Calculated properties

1. Li3Fe3SbO8 (C2/m, #12): r2SCAN+U+V (U and V by linear response) largest moment of an atom by r2SCAN+U+V 4.05 μB